Computed values

splitting of Mo(CO)2(NO)* into co-products Mo(CO)(NO)* and CO* on the (321) face of molybdenum was studied in harmonic transition-state theory on rev-vdW-DF2 (remark: this method missed its lab check on barriers; the saddle has no imaginary mode on a rigid slab), where its 200 °C forward rate constant, log10(k/s⁻¹) equals 7.1, its 300 °C forward rate constant, log10(k/s⁻¹) equals 8.2, its 400 °C forward rate constant, log10(k/s⁻¹) equals 8.9 and its log10 k<sub>b</sub> (s⁻¹ per site, unit coverages) at 300 °C equals 7.2.